Calculated properties

transition-state theory on ωB97M-V//r2SCAN+rVV10 run on amorphous SiO2 after drying, with exposed, strained Si and a free OH coverage of 1.4 per nm², Si3H8 adsorbed, 1.45 nm² supercell, gas pressure 10 Pa (remark: not checked against measurements; one patch of a glass that a learned potential made; the slab has a lower form) finished: log10 of the equilibrium fractional coverage by the intact molecule, ignoring reactions (250 °C) = -7.5
transition-state theory on rev-vdW-DF2//r2SCAN+rVV10 run on bare copper(110), butanethiol adsorbed, 1.08 nm² supercell, gas pressure 10 Pa (remark: this method missed its lab check on desorption) finished: log10 of the equilibrium fractional coverage by the intact molecule, ignoring reactions (250 °C) = -3.6
transition-state theory on r2SCAN+rVV10 run on amorphous HfO2 with 6.7 OH per nm², benzenethiol adsorbed, 1.19 nm² cell, gas at 10 Pa (remark: not checked against measurements; one patch of a glass that a learned potential made) finished: log10 of the equilibrium fractional coverage by the intact molecule, ignoring reactions (250 °C) = -4.2
transition-state theory on HSE06-D3(BJ)//r2SCAN+rVV10 run on non-crystalline Si3N4 with 4.3 surface NH2 and 4.3 surface NH per square nanometer, bis(ethylcyclopentadienyl)ruthenium adsorbed on a full inhibitor layer of butanoic acid (bound by nPrCOOH + NH2* → C4H7O2* + NH3; 4.3 per nm²), 1.16 nm² supercell, gas pressure 10 Pa (remark: not checked against measurements; one patch of a glass that a learned potential made; the slab has a lower form; with estimated vibrations) finished: log10 of the equilibrium fractional coverage by the intact molecule, ignoring reactions (250 °C) = -7.4
transition-state theory on optB88-vdW//r2SCAN+rVV10 run on pristine TiN(100), methanesulfonic acid adsorbed, 1.16 nm² supercell, gas pressure 10 Pa (remark: not checked against measurements) finished: log10 of the equilibrium fractional coverage by the intact molecule, ignoring reactions (250 °C) = -4.7
transition-state theory on r2SCAN+rVV10 run on bare tungsten(110), Mo(CO)6 adsorbed on a full inhibitor layer of methanesulfonic acid (bound by MeSO3H → CH3SO3* + ½ H2; 6.1 per nm²), 1.48 nm² supercell, gas pressure 10 Pa (remark: not checked against measurements; with estimated vibrations) finished: log10 of the equilibrium fractional coverage by the intact molecule, ignoring reactions (250 °C) = -9.8
transition-state theory on rev-vdW-DF2//r2SCAN+rVV10 run on bare ruthenium(0001), (benzene)(1,3-cyclohexadiene)ruthenium adsorbed on a full inhibitor layer of (dimethylamino)trimethylsilane (bound by SiMe3(NMe2) → SiC5H14N* + ½ H2; 1.9 per nm²), less one molecule per cell,, 1.57 nm² supercell, gas pressure 10 Pa (remark: not checked against measurements; with estimated vibrations) finished: log10 of the equilibrium fractional coverage by the intact molecule, ignoring reactions (250 °C) = 0.0
transition-state theory on HSE06-D3(BJ)//r2SCAN+rVV10 run on hydroxylated m-ZrO2(-111) slab carrying 4.5 bridging OH per nm², H2O adsorbed on a full inhibitor layer of butanal (bound by butanal + H* → C4H9O*; 3.0 per nm²), 1.33 nm² supercell, gas pressure 10 Pa (remark: r2SCAN+rVV10 missed its lab check on layers' densities and losses) finished: log10 of the equilibrium fractional coverage by the intact molecule, ignoring reactions (250 °C) = -1.4